Calculated properties

crystal; space group; system; theory; remark; apparent Hall density at T = 295 K based on the magnitude of the average RH [×10²² cm⁻³]; Hall mobility μH at 295 K per nanometer of mean free path [cm²/(V s)]
anti-Th3P4-type La₄Sb₃; -; r2SCAN structure; HSE06 + Boltzmann transport with a constant mean free path; "the same calculation in r2SCAN missed its lab check; without dispersion, so weakly bound layers or chains may lie too far apart; the mean Hall coefficient's sign depends on the scattering that is assumed"; 2.51; 0.980
ScRu3C; Pm-3m; r2SCAN structure; PBEsol + Boltzmann transport with a constant mean free path; the same calculation in r2SCAN missed its lab check; 2.04; 2.48
Co4SnSb12; Im-3; r2SCAN structure; r²SCAN + spin-orbit coupling + Boltzmann transport with a constant mean free path; the same calculation in r2SCAN missed its lab check; 0.920; 2.12
Y₂Rh₃Sn₅; Cmc2₁; r2SCAN structure, axes a < c < b; HSE06 + Boltzmann transport with a constant mean free path; "the same calculation in r2SCAN missed its lab check; so anisotropic that a polycrystal's value can lie far from the mean"; 1.18; 2.32